amorphous In-Ga-Zn-O (In:Ga:Zn = 1:4:1), Zn atom (neighbours O at 1.94, 1.98, 2.01 and 2.10 Å; nearest metal Ga at 2.90 Å; 2.41 Å from the defect) at interstitial H (charge +1; as a hydroxyl; nearest metals Zn at 2.4 Å, In at 2.7 Å, In at 2.8 Å, Zn at 2.9 Å and Ga at 3.2 Å)
functional: HSE06 ΔSCF on r²SCAN geometries
remark: not checked against measurements; a learned potential made the glass; without the cell's charged background, about 0.2 eV higher per unit of positive charge
Zn 2p core-level binding energy shift relative to the Zn average in the defect-free film: 0.61 eV

amorphous In-Ga-Zn-O (In:Ga:Zn = 1:3:6), Zn atom (with a share of the trapped electrons; neighbours O at 2.01, 2.16 and 2.20 Å; nearest metal Zn at 2.39 Å; 2.74 Å from the defect) at interstitial H (charge -1; as a hydroxyl; nearest metals Zn at 2.3 Å, Zn at 2.5 Å, Ga at 2.6 Å, Ga at 2.6 Å and Zn at 2.7 Å)
functional: r²SCAN ΔSCF
remark: not checked against measurements; a learned potential made the glass; it may ionize in a larger cell; metals trap two of the electrons, and in HSE06 such forms are almost never as stable as charge +1; without the cell's charged background, about 0.2 eV higher per unit of positive charge
Zn 2p core-level binding energy shift relative to the Zn average in the defect-free film: -0.14 eV

non-crystalline Ga-Zn oxide of metal composition Ga:Zn = 1:5, Zn atom (neighbours O at 1.93, 1.95 and 1.98 Å; H at 1.67 Å; nearest metal Zn at 2.55 Å; 1.67 Å from the defect) at an O vacancy holding one H (charge +1; as H on metal; the missing O was bonded to 5 Zn; nearest metals Zn at 2.1 Å, Zn at 2.1 Å, Zn at 2.4 Å, Zn at 2.4 Å and Zn at 2.8 Å)
functional: LAK ΔSCF on r²SCAN geometries
remark: not checked against measurements; a learned potential made the glass; without the cell's charged background, about 0.2 eV higher per unit of positive charge
Zn 2p core-level binding energy shift relative to the Zn average in the defect-free film: 0.45 eV

non-crystalline Ga-Zn oxide of metal composition Ga:Zn = 1:1, Zn atom (neighbours O at 1.94, 1.96, 1.96 and 1.96 Å; nearest metal Ga at 3.11 Å; 3.59 Å from the defect) at an O vacancy (charge +2; the missing O was bonded to 2 Ga and 1 Zn; nearest metals Ga at 2.0 Å, Ga at 2.1 Å, Zn at 2.1 Å, Ga at 2.2 Å and Ga at 3.2 Å)
functional: HSE06 ΔSCF on r²SCAN geometries
remark: not checked against measurements; a learned potential made the glass; includes a lasting rearrangement of the glass; without the cell's charged background, about 0.2 eV higher per unit of positive charge
Zn 2p core-level binding energy shift relative to the Zn average in the defect-free film: -0.62 eV

amorphous In-Ga-Zn oxide (In:Ga:Zn = 3:1:1), Zn atom (with a share of the trapped electrons; neighbours O at 1.98, 1.99 and 2.04 Å; nearest metal In at 2.57 Å; 1.54 Å from the defect) at an O vacancy (charge 0; the missing O was bonded to 2 In and 2 Zn; nearest metals Zn at 1.5 Å, In at 1.9 Å, In at 2.3 Å, Zn at 2.3 Å and Zn at 3.5 Å)
functional: r²SCAN ΔSCF
remark: not checked against measurements; a learned potential made the glass; it may ionize in a larger cell
Zn 2p core-level binding energy shift relative to the Zn average in the defect-free film: 0.01 eV

non-crystalline Ga-Zn oxide of metal composition Ga:Zn = 2:1, Zn atom (neighbours O at 1.83, 1.93 and 1.95 Å; nearest metal Zn at 2.93 Å; 2.17 Å from the defect) at an O vacancy (charge +2; the missing O was bonded to 2 Ga and 1 Zn; nearest metals Zn at 2.2 Å, Ga at 2.9 Å, Ga at 3.4 Å, Ga at 3.4 Å and Zn at 3.4 Å)
functional: HSE06 ΔSCF on r²SCAN geometries
remark: not checked against measurements; a learned potential made the glass; includes a lasting rearrangement of the glass; without the cell's charged background, about 0.2 eV higher per unit of positive charge
Zn 2p core-level binding energy shift relative to the Zn average in the defect-free film: 1.14 eV

non-crystalline In-Zn oxide of metal composition In:Zn = 2:1, Zn atom (neighbours O at 1.93, 1.99, 1.99 and 2.06 Å; nearest metal Zn at 2.92 Å; 2.44 Å from the defect) at interstitial H (charge +1; as a hydroxyl; nearest metals Zn at 2.4 Å, Zn at 2.6 Å, In at 2.7 Å, In at 2.9 Å and In at 2.9 Å)
functional: r²SCAN ΔSCF
remark: not checked against measurements; a learned potential made the glass; without the cell's charged background, about 0.2 eV higher per unit of positive charge
Zn 2p core-level binding energy shift relative to the Zn average in the defect-free film: 0.73 eV

alpha-Al2O3 in R-3c, aluminum-site gallium paired with aluminum-site zinc, charge -1, atom: Zn with 6 O at 1.94 to 2.19 Å, part of the defect
functional: PBEsol ΔSCF on r²SCAN geometries
remark: such values missed their lab check, which had only other elements
Zn 2p core-level binding energy shift relative to substitutional Zn on the Al site in charge state -1: 0.00 eV

non-crystalline In-Zn oxide of metal composition In:Zn = 1:2, Zn atom (neighbours O at 1.93, 1.97, 1.98 and 2.13 Å; nearest metal Zn at 2.78 Å; 2.7 Å from the defect) at interstitial H (charge +1; as a hydroxyl; nearest metals Zn at 2.5 Å, Zn at 2.5 Å, Zn at 2.7 Å, Zn at 2.7 Å and In at 2.8 Å)
functional: LAK ΔSCF on r²SCAN geometries
remark: not checked against measurements; a learned potential made the glass; without the cell's charged background, about 0.2 eV higher per unit of positive charge
Zn 2p core-level binding energy shift relative to the Zn average in the defect-free film: 0.40 eV

amorphous In-Zn oxide (In:Zn = 1:3), Zn atom (neighbours O at 1.86, 1.93, 2.01 and 2.48 Å; nearest metal Zn at 2.79 Å), defect-free, quenched sample 7
functional: HSE06 ΔSCF on r²SCAN geometries
remark: not checked against measurements; a learned potential made the glass
Zn 2p core-level binding energy shift relative to the Zn average in the defect-free film: 0.64 eV

non-crystalline In-Zn oxide of metal composition In:Zn = 1:5, Zn atom (with a share of the trapped electrons; neighbours O at 1.96, 1.98 and 1.99 Å; nearest metal Zn at 2.34 Å; 4.86 Å from the defect) at interstitial H (charge -1; as a hydroxyl; nearest metals Zn at 2.3 Å, Zn at 2.3 Å, Zn at 2.6 Å, In at 2.6 Å and In at 2.6 Å)
functional: HSE06 ΔSCF on r²SCAN geometries
remark: not checked against measurements; a learned potential made the glass; metals trap two of the electrons, and in HSE06 such forms are almost never as stable as charge +1; without the cell's charged background, about 0.2 eV higher per unit of positive charge
Zn 2p core-level binding energy shift relative to the Zn average in the defect-free film: -0.12 eV

amorphous HfO2/amorphous In3GaZn2O8 heterostructure, Zn atom (bonded to 1 H at 1.79 Å and 3 O at 1.90 to 1.98 Å; bonded to the added H; 1.4 Å into the amorphous In3GaZn2O8 from the interface) at an O vacancy with added 2 H (charge +2; 0.4 Å into the amorphous In3GaZn2O8 from the interface) in a stack
functional: r²SCAN ΔSCF on HSE06 geometries
remark: atoms' shifts narrowly missed their lab check; one small model of the interface
Zn 2p core-electron binding energy shift (ΔCEBE), zeroed at the interior average of the amorphous In3GaZn2O8 film without the defect: 0.80 eV

amorphous In-Ga-Zn-O (In:Ga:Zn = 2:1:3), Zn atom (with a share of the trapped electrons; neighbours O at 1.92, 1.97 and 1.97 Å; nearest metal In at 2.80 Å; 4.25 Å from the defect) at interstitial H (charge -1; as a hydroxyl; nearest metals Zn at 2.5 Å, In at 2.7 Å, Zn at 2.7 Å, Zn at 2.8 Å and In at 3.1 Å)
functional: LAK ΔSCF on r²SCAN geometries
remark: not checked against measurements; a learned potential made the glass; metals trap two of the electrons, and in HSE06 such forms are almost never as stable as charge +1; includes a lasting rearrangement of the glass; without the cell's charged background, about 0.2 eV higher per unit of positive charge
Zn 2p core-level binding energy shift relative to the Zn average in the defect-free film: 0.25 eV

non-crystalline Ga-Zn oxide of metal composition Ga:Zn = 1:2, Zn atom (neighbours O at 1.86, 1.90, 2.02 and 2.13 Å; nearest metal Zn at 2.91 Å), quenched sample no. 3, free of defects
functional: HSE06 ΔSCF on r²SCAN geometries
remark: not checked against measurements; a learned potential made the glass
Zn 2p core-level binding energy shift relative to the Zn average in the defect-free film: -0.60 eV

low-density a-InGaZnO4 (ρ = 5.24 g/cm³), metal atom (of those within 4 Å) whose 1s level changes most at an O vacancy (charge +2)
functional: r²SCAN ΔSCF
remark: not checked against measurements; a learned potential made the glass; without the cell's charged background, about 0.2 eV higher per unit of positive charge; some sites aren't minima in HSE06; most sites include a lasting rearrangement of the glass
mean Zn 2p core-level binding-energy shift over 21 Zn sites (relative to the Zn mean in the defect-free film): 0.60 eV
lowest Zn 2p binding energy shift among 21 Zn sites with respect to the Zn average in the defect-free film: -0.73 eV
maximum ΔE_B(Zn 2p) over 21 Zn-occupied sites, referenced to the mean for Zn in the defect-free film: 1.28 eV
mean shift in Zn 2p core-electron binding energy (ΔCEBE) across the 12 sites whose first coordination shell is 3 O, measured from the Zn average in the defect-free film: 0.80 eV

amorphous In-Ga-Zn-O (In:Ga:Zn = 1:3:2), Zn atom (neighbours O at 2.02, 2.03, 2.03 and 2.17 Å; H at 1.83 Å; nearest metal Zn at 2.96 Å; 1.83 Å from the defect) at interstitial H (charge -1; as H on metal; nearest metals Zn at 1.8 Å, In at 2.0 Å, Zn at 2.6 Å, Ga at 2.8 Å and Ga at 2.9 Å)
functional: HSE06 ΔSCF on r²SCAN geometries
remark: not checked against measurements; a learned potential made the glass; usually not the lowest form at this charge; without the cell's charged background, about 0.2 eV higher per unit of positive charge
Zn 2p core-level binding energy shift relative to the Zn average in the defect-free film: -0.08 eV